Computed values

Calculations on the Ga_Al-V_Al associate in 2H-AlN (charge -1, spin 1, about C1 symmetry, nucleus: Al with 4 N at 1.87 to 1.89 Å, 1.87 Å from the atom with the most spin) with r2SCAN on HSE06 geometries (remark: the isotropic part lacks core polarization) yield an isotropic ²⁷Al hyperfine coupling a of -14.0 MHz and an axial ²⁷Al hyperfine coupling b (A∥ = a + 2b) of 0.44 MHz.